When CsRb3Rh2Sb4 [Amm2] is calculated with MACE-MPA-0 (machine-learned potential), the formation energy from the elements is -0.34 eV atom⁻¹. We ran r²SCAN on CdZn3Se3Te [R3m] and found that its cell volume per atom is 25.6 A^3/atom. When Cd4SnS3Te2 [R3m] is calculated with HSE06 (remark: doubtful: it includes the strain energy of another functional's geometry), the formation energy from the elements is -0.43 eV atom⁻¹. We ran GFN1-xTB (tight binding) on TaW7 [C2/m] (uniaxial [100] strain of +1.6%, laterally clamped) and found that its energy relative to the unstrained structure is 7.434 meV per atom and its uniaxial stress (+ tensile, − compressive) is 8.483 GPa.